Computed values

[r2SCAN] Ge (germanium), H_i defect, charge +1: distance between H and its 2 nearest Ge neighbours = 1.66 Å, hydrogen–germanium separation for the 3rd to 8th closest neighbouring germanium atoms = 3.20 Å